{"formula": "Sc₂TeSe", "sg": "P-6m2", "case": "(11-20) surface plane, 9.7 Å film", "xc": "rev-vdW-DF2", "work function Φ [eV]": 3.59}
{"formula": "WK₃S₄", "sg": "I-43m", "case": "(001) surface plane, 19.0 Å film", "xc": "r2SCAN+SOC", "work function Φ [eV]": 3.18}